First-principles data

Calculations on iPrOH adsorbed on bare Mo(110) (coverage 0.89 per nm², intact) with rev-vdW-DF2 yield a shortest O_ads–Mo_surf bond distance of 2.36 Å.